First-principles data

Formula	System	Functional	Remark	D_0 [eV]
gas-phase SiF2(NH2)2 fragmentation yielding SiF2(NH2) and NH2	-	r²SCAN-D4//ωB97X-D3(BJ)	not checked against measurements	4.72
SbCl3(OH2) → SbCl2(OH2) + Cl (gas phase)	-	ωB97M-V//ωB97X-D3(BJ)	not checked against measurements	3.42
the gas-phase dissociation InH2(OSiMe3) → InH2 + OSiMe3	-	B2GP-PLYP-D3(BJ)//ωB97X-D3(BJ)	not checked against measurements	4.25
BFCl → BF + Cl (gas phase)	-	CCSD(T)//ωB97X-D3(BJ)	not checked against measurements	2.70
HfCl2 → HfCl + Cl (gas phase)	-	B2GP-PLYP-D3(BJ)//ωB97X-D3(BJ)	not checked against measurements; spin-contaminated	5.24
MoOBr → MoBr + O (gas phase)	-	CCSD(T)//ωB97X-D3(BJ)	not checked against measurements; some of this molecule's thresholds have a large triples correction	6.30
SbFBr2 → SbFBr + Br (gas phase)	-	ωB97M-V//ωB97X-D3(BJ)	not checked against measurements	2.78
the gas-phase dissociation AlMe3(NCMe) → AlMe2(NCMe) + CH3	NCMe: acetonitrile	CCSD(T)//ωB97X-D3(BJ)	not checked against measurements	3.24
gas-phase dissociation AlCpH → AlCp + H	-	PBE0-D3(BJ)//ωB97X-D3(BJ)	not checked against measurements	1.20
the gas-phase dissociation nacnac → CH3NC(CH3)CHC(CH3)N + CH3	parent molecule: the neutral radical of the N,N'-dimethyl-2,4-pentanediiminato ligand	ωB97M-V//ωB97X-D3(BJ)	not checked against measurements	3.02
the gas-phase dissociation CoF(NH2) → CoF + NH2	-	ωB97M-V//ωB97X-D3(BJ)	not checked against measurements; a ground state's spin is unsure; spin-contaminated	3.44
gas-phase dissociation GeHMeCl2 → GeHCl2 + CH3	-	PBE0-D3(BJ)//ωB97X-D3(BJ)	not checked against measurements	3.28
the gas-phase dissociation AlH2(tBu) → AlH(tBu) + H	-	CCSD(T)//ωB97X-D3(BJ)	not checked against measurements	3.57
CoFCl2 → CoCl2 + F (gas phase)	-	CCSD(T)//ωB97X-D3(BJ)	not checked against measurements	2.89
gas-phase dissociation Si(vinyl) → Si + C2H3	-	B2GP-PLYP-D3(BJ)//ωB97X-D3(BJ)	not checked against measurements	3.41
Mo(O)H2 → Mo(O)H + H (gas phase)	-	r²SCAN-D4//ωB97X-D3(BJ)	not checked against measurements	2.90